DFT results

Ni3Sn4 (C2/m) / DFT (PBEsol) (remark: not checked against measurements) / ballistic conductance per area (across the (001) plane): 0.497 ×10¹⁵ S/m² / ballistic conductance per area (across the (100) plane): 0.433 ×10¹⁵ S/m² / ballistic conductance per area (across the (010) plane): 0.638 ×10¹⁵ S/m² / ballistic conductance per area (across the (110) plane): 0.619 ×10¹⁵ S/m² / ballistic conductance per area (across the (101) plane): 0.439 ×10¹⁵ S/m² / ballistic conductance per area (across the (011) plane): 0.619 ×10¹⁵ S/m²